Computed values

GGA-PBE run on triclinic Mn₂NaF₆ (P1̄, No. 2) finished: net moment = 0.0 μB/atom
r²SCAN run on molysite (FeCl₃) (R3̄, No. 148) finished: calculated least direct gap = 1.43 eV
r²SCAN run on rhombohedral V₃Cr₂Se₆ (R3̄, No. 148) finished: net moment = 0.0 μB/atom
r2SCAN+rVV10 run on monoclinic ZnCoO₄H₄ (Cm, No. 8) finished: density = 4.04 g/cm³, energy above competing phases = 47 meV/atom, cohesive energy = 3.92 eV/atom
r2SCAN+rVV10 run on rhombohedral BeNaN (R3̄m, No. 166) finished: net moment = 0.0 μB/atom
r2SCAN+rVV10 run on orthorhombic Ag₂K₂GeSe₄ (Fddd, No. 70) finished: energy of formation = -0.7 eV/atom
r²SCAN run on MgMn2N3 (P3112) finished: density = 5.35 g/cm³, energy above competing phases = 38 meV/atom, cohesive energy = 4.48 eV/atom
r2SCAN+U run on tetragonal VCrO₅ (P4/n, No. 85) finished: largest atomic moment = 0.55 μB, magnetisation = 0.00 T, lead of parallel spins over the best other order = -31 meV per magnetic atom
HSE run on Ac2BeO4 (C2/m) finished: calculated band gap = 5.2 eV
GGA-PBEsol run on monoclinic AuCuLa₂Se₄ (P2/c, No. 13) finished: energy of formation = -1.3 eV/atom
r²SCAN run on tetragonal Fe₂RaS₄ (I422, No. 97) finished: volume = 26 Å³/atom
r²SCAN run on orthorhombic Ti₂HfO (Cmmm, No. 65) finished: density = 8.31 g/cm³, energy above competing phases = -49 meV/atom, cohesive energy = 6.20 eV/atom, states at Fermi level = 0.48 per eV per atom